DFT results

HfMn4Ni15 (101) (space group P4/mmm) by r2SCAN => surface energy per unit area 2.57 J/m2
C14 TiZn2 (11-22) by r2SCAN => surface energy per unit area 1.74 J/m2